{"compound": "tricalcium diphosphide", "space_group": "P-3m1, #164", "method": "r2SCAN+rVV10", "principal component of the electric field gradient at the phosphorus site [×10²¹ V/m²]": 0.74, "EFG asymmetry parameter η at the P site": 0.00}
{"compound": "AgCu2RuF8", "space_group": "P-1", "method": "hybrid DFT (HSE06)", "computed smallest direct gap [eV]": 2.06}
{"compound": "Y3FeTe", "space_group": "P21/m", "method": "r2SCAN+rVV10", "principal component of the electric field gradient at the iron site [×10²¹ V/m²]": 3.37, "EFG asymmetry parameter η at the Fe site": 0.54, "principal component of the electric field gradient at the tellurium site [×10²¹ V/m²]": -7.77, "EFG asymmetry parameter η at the Te site": 0.28}
{"compound": "Al3PdLa2", "space_group": "R-3m, #166", "method": "DFT (r2SCAN)", "atomic volume [Å3/atom]": 21.4}
{"compound": "SnAu2La2", "space_group": "Immm, #71", "method": "DFT (r2SCAN)", "450 nm reflectance [%]": 48, "550 nm reflectance [%]": 52, "633 nm reflectance [%]": 55, "650 nm reflectance [%]": 58}
{"compound": "Sc6P2TeSe3", "space_group": "C2/m, #12", "method": "DFT (r2SCAN)", "CIELAB lightness": 53, "CIE a*": 2, "CIELAB b* (+ yellow, − blue)": -9, "CIELAB chroma": 9}
{"compound": "UTl2Te2O8", "space_group": "P-1, #2", "method": "r2SCAN shifted to the HSE06 gap", "static refractive index n(0)": 2.04, "electronic dielectric constant": 4.17, "589 nm refractive index": 2.11, "Δn (long-wavelength limit)": 0.107, "birefringence at 589 nm": 0.141, "Abbe value": 21}
{"compound": "C12H14MgN4O10", "space_group": "P-1, #2", "method": "r2SCAN+rVV10", "computed smallest direct gap [eV]": 3.77}
{"compound": "Pd8Au2As", "space_group": "P4/mmm", "method": "DFT (r2SCAN)", "ħω_p [eV]": 3.71, "rms electron group velocity at E_F [×10⁵ m/s]": 3.65, "figure of merit ρ_0λ [×10⁻¹⁶ Ω m²]": 15.3, "minimum unscreened plasma frequency [eV]": 3.34, "largest intraband plasma frequency [eV]": 3.88, "product of resistivity and electron mean free path along the most favourable axis [×10⁻¹⁶ Ω m²]": 13.9}
{"compound": "CaAl2Si2-type Mg2BaAs2", "method": "r2SCAN+rVV10", "occupation n_5p per Ba atom": 6.0, "centre of gravity of the occupied Ba 5p states with respect to the top of the valence band [eV]": -12.90, "occupation n_4s per As atom": 1.8, "centre of gravity of the occupied As 4s states with respect to the top of the valence band [eV]": -9.61, "occupation n_4p per As atom": 5.0, "centre of gravity of the occupied As 4p states with respect to the top of the valence band [eV]": -1.55}
{"compound": "CaRh2Ga2", "space_group": "I4/mmm", "method": "DFT (r2SCAN)", "spectral width of the indefinite-permittivity range [eV]": 0.00, "mean imaginary dielectric constant ε₂ due to interband transitions at wavelengths of 800 to 2500 nm": 39}
{"compound": "Co5Mn", "space_group": "P-62m, #189", "method": "DFT (r2SCAN)", "Mn magnetic moment [μ_B]": 3.39}
{"compound": "LiC2HO4·H2O", "space_group": "P1", "method": "DFT (r2SCAN)", "C44 [GPa]": 25.6, "C55 [GPa]": 11.5, "C66 [GPa]": 22.5, "C14 [GPa]": 0.3, "C15 [GPa]": 1.3, "C16 [GPa]": -10.8}
{"compound": "NiAsO3", "space_group": "P1, #1", "method": "r2SCAN+U", "average volume of nickel atoms by Bader partitioning [Å3]": 9.6, "average volume of arsenic atoms by Bader partitioning [Å3]": 11.5, "average volume of oxygen atoms by Bader partitioning [Å3]": 13.0}
{"compound": "RhLiNa2O4", "space_group": "P2/m, #10", "method": "hybrid DFT (HSE06)", "computed smallest direct gap [eV]": 2.31}
{"compound": "C5H6O4Zn", "space_group": "P2/c", "method": "r2SCAN+rVV10", "bulk modulus [GPa]": 20}